First-principles data

We ran r2SCAN+rVV10 on the reaction Ru(tmm)(CO)3 → C7H5O3Ru* + H* (by C-H scission; Ru(tmm)(CO)3 = tricarbonyl(trimethylenemethane)ruthenium) at a full inhibitor layer of methanesulfonic acid (bound by MeSO3H → CH3SO3* + ½ H2; 5.7 per nm²), less one molecule per cell, on clean Ru(0001) (1.57 nm² cell) (remark: the inhibitors move aside, over an unknown barrier) and found that its Bader charge on the reacting Ru atom in the transition state is 0.20 e, its Bader charge on the reacting C atom in the transition state is -0.27 e and its Bader charge on the reacting H atom in the transition state is -0.06 e.